First-principles data

When m-phase HfO2 with P21/c symmetry (lattice-matched to the polar phase's (011) plane under -2% biaxial strain, in its own preferred orientation by energy) is calculated with GGA-PBEsol (remark: not checked against measurements), the shortest edge of the pseudocubic cell is 5.116 Å, the middle edge of the pseudocubic cell is 5.124 Å and the longest edge of the pseudocubic cell is 5.368 Å.